DFT results

At the rev-vdW-DF2 level, CO adsorbed on Ru(0001) precovered with 9.8 O per nm² (1.02 nm² cell) (remark: this method missed its lab check on clean surfaces) shows an adsorption energy, with more negative values meaning stronger binding of -1.76 eV and a shift in adsorption energy vs. the clean surface (positive if weaker) of 0.27 eV.

According to rev-vdW-DF2//r²SCAN+rVV10, XeF2 on amorphous SiO2 with 4.1 OH/nm² (coverage 0.69 per nm², intact) (remark: the same calculation in r2SCAN+rVV10 missed its lab check; one small patch, and a learned potential made the glass; the surface is metastable, as it has a lower form; at best metastable, as a reacted form is lower in r2SCAN+rVV10) has an E_ad (negative values indicate attraction to the surface) of -0.55 eV.

According to RPBE-D3//r²SCAN+rVV10, atomic H adsorbed on hydroxylated α-Al2O3(0001), with 15.3 bridging OH per nm² (coverage 0.73 per nm²) (remark: not checked against measurements) has an E_ad (negative values indicate attraction to the surface) of -0.12 eV and an adsorption energy relative to ½ H2 of 2.17 eV.

According to rev-vdW-DF2//r²SCAN+rVV10, PhSH adsorbed on amorphous Si3N4 with 4.3 NH2 and 4.3 NH per nm² (coverage 0.86 per nm², intact) (remark: not checked against measurements; one small patch, and a learned potential made the glass; the surface is metastable, as it has a lower form) has an E_ad (negative values indicate attraction to the surface) of -0.75 eV.

At the RPA+rSE@PBEsol//r²SCAN+rVV10 level, GaMe3 adsorbed on Si(111), with one H on each top Si atom (coverage 0.87 per nm², intact) (remark: not checked against measurements) shows an E_ad (negative values indicate attraction to the surface) of -0.37 eV.

According to vdW-DF2, H2Se adsorbed on bare CoSi2(111), ending in a Si-Co-Si trilayer (coverage 0.91 per nm², intact) (remark: not checked against measurements; at best metastable, as a reacted form is lower in r2SCAN+rVV10) has an E_ad (negative values indicate attraction to the surface) of -0.20 eV.

According to r²SCAN+rVV10, GeH4 adsorbed on amorphous HfO2 with 6.7 OH per nm² (coverage 0.84 per nm², intact) (remark: not checked against measurements; one small patch, and a learned potential made the glass) has an E_ad (negative values indicate attraction to the surface) of -0.41 eV.

At the RPBE//rev-vdW-DF2 level, HMe-amd adsorbed on Al-terminated θ-CuAl2(001) (HMe-amd: N,N'-dimethylacetamidine) (remark: the same calculation in rev-vdW-DF2 missed its lab check) shows an adsorption energy, with more negative values meaning stronger binding of -0.78 eV and a formation energy w.r.t. CH4(g) + NH3(g) + H2(g) of 4.54 eV.

According to optB88-vdW//rev-vdW-DF2, H2O* on NiSi(010) (Ni/Si termination, cell with b < a < c) (remark: the same calculation in rev-vdW-DF2 missed its lab check) has an adsorption energy, with more negative values meaning stronger binding of -0.57 eV.

According to optB88-vdW//rev-vdW-DF2, Al(CH3CH(CH2)CH3)Cl2 adsorbed on Al/Ni-terminated NiAl(110) (remark: the same calculation in rev-vdW-DF2 missed its lab check) has an adsorption energy, with more negative values meaning stronger binding of -1.86 eV and a ΔE_f [Al(s), CH4(g), HCl(g), H2(g) reference] of -1.73 eV.

At the rev-vdW-DF2 level, MoO2I2 on O-precovered Mo(110) (10.7 O/nm²) (1.12 nm² cell) (remark: this method missed its lab check on clean surfaces; the layer rearranges into a higher form than its reference, and a lower one may exist; it may split as it lands; the layer has a lower arrangement that the search missed) shows an adsorption energy, with more negative values meaning stronger binding of -3.39 eV and a shift in adsorption energy vs. the clean surface (positive if weaker) of 2.89 eV.

At the r²SCAN+rVV10 level, N2O on O-terminated TiN(111), with 1 ML O in the next-layer N sites and 1/3 of the O atoms capped by H (coverage 1.08 per nm², intact) (remark: not checked against measurements; an idealized termination; at best metastable, as a reacted form is lower in r2SCAN+rVV10) shows an E_ad (negative values indicate attraction to the surface) of -0.39 eV.

According to r²SCAN+rVV10, tricarbonyl(2,3-dimethylbutadiene)ruthenium adsorbed on Si0.5Ge0.5(100)-(2×1), with one H on each dimer atom (coverage 0.82 per nm², intact) (remark: not checked against measurements; one random arrangement of the alloy) has an E_ad (negative values indicate attraction to the surface) of -0.58 eV.

According to RPBE-D3//r²SCAN+rVV10, H2O on hydroxylated monoclinic ZrO2(-111) with 4.5 bridging OH per nm² (coverage 0.75 per nm², intact) (remark: not checked against measurements; a bond of the surface opens) has an E_ad (negative values indicate attraction to the surface) of -1.00 eV.